At the HSE06 on r²SCAN+rVV10 geometries level, a slab model of the monoclinic ZrO$_2$ (001) surface (P21/c, free-standing, 2 cation layers) (relaxed in-plane lattice parameters, as-cut surface areas, clean surfaces) (remark: not checked against measurements; the film left that phase as it relaxed, and what it became depends on the search; the k-mesh can miss a band edge) shows an ionisation energy (mean of both faces) of 9.36 eV, an electron affinity (mean of both faces) of 3.14 eV and a calculated band gap (counting any surface states) of 6.22 eV.

At the r²SCAN+rVV10 level, a substrate-free Hf$_{0.5}$Zr$_{0.5}$O$_2$ film 8 cation layers thick, cut parallel to the (112) plane of the tetragonal P42/nmc crystal (indexing cell: 3.6 × 3.6 × 5.2 Å, cation order: alternating Hf/Zr planes, HCl coverage: 3 per 37 Å² cell on each face) (remark: not checked against measurements; it may have no barrier to the lower form; sensitive to the arrangement of H; only metastable; the k-mesh can miss a band edge) shows an ionisation energy (mean of both faces) of 8.09 eV, an electron affinity (mean of both faces) of 4.41 eV and a calculated band gap (counting any surface states) of 3.68 eV.

According to r²SCAN+rVV10, a free-standing (010) film of 6 cation layers cut from monoclinic (P21/c) HfO2 (with 2 HF taken up on each face per 26 Å² cell) (remark: not checked against measurements; sensitive to the arrangement of H; the k-mesh can miss a band edge) has an ionisation energy (mean of both faces) of 7.64 eV, an electron affinity (mean of both faces) of 2.90 eV and a calculated band gap (counting any surface states) of 4.74 eV.